Calculated properties

According to r²SCAN, the (20-21) facet of Co3 Ga2 La1 in P6/mmm has an adsorption energy E_ads of O at the r2SCAN level of -1.581 eV. According to r²SCAN, the (1 -1 0) facet of Cu1 F1 S1 in P-1 has an adsorption energy E_ads of O at the r2SCAN level of 1.501 eV, a r2SCAN-calculated adsorption energy E_ads for OOH of 4.27 eV and an atomic oxygen adsorption energy minus OOH adsorption energy from the r²SCAN meta-GGA of -2.77 eV.